Computed values

compound	symmetry	system	functional	defect formation energy [eV]
BaCaCuBiO5	P4mm, #99	neutral Ca_Ba, 36-atom cell, from the pure elements	PET-OMat-S (machine-learned potential)	0.12